{"formula": "K2BaMgP2O8", "sg": "P-3m1", "case": "(0001) in-plane biaxial strain of -1%", "xc": "HSE06@PBE", "calculated band gap [eV]": 7.42}